Computed values

At the GGA-PBEsol level, CCrHfN (space group P4/mmm, no. 123) (remark: without LO-TO splitting) shows a highest zone-center phonon of 660 cm⁻¹.
According to MACE-MPA-0 (machine-learned potential), AlGa<sub>2</sub>LaO<sub>6</sub> (space group R3, no. 146) (remark: without LO-TO splitting) has a highest zone-center phonon of 676 cm⁻¹.
According to GGA-PBE, an atomically thin sheet of O<sub>2</sub>Rh (remark: without LO-TO splitting) has a highest zone-center phonon of 528 cm⁻¹.
At the PET-OMAD-S (machine-learned potential) level, Pb3Hg3S3TeSe2 (space group P31m) (remark: without LO-TO splitting) shows a highest zone-center phonon of 283 cm⁻¹.
According to r²SCAN, BaCd (space group Pm-3m) (remark: without LO-TO splitting) has a highest zone-center phonon of 85 cm⁻¹.
At the GFN1-xTB (tight binding) level, AsB<sub>6</sub>N<sub>5</sub> (space group R32, no. 155) (remark: without LO-TO splitting) shows a highest zone-center phonon of 1385 cm⁻¹.
At the GGA-PBE level, AlCoCuIr (space group F-43m, no. 216) (remark: without LO-TO splitting) shows a highest zone-center phonon of 316 cm⁻¹.
At the EAM (force field) level, B2 AlNi (remark: without LO-TO splitting) shows a highest zone-center phonon of 274 cm⁻¹.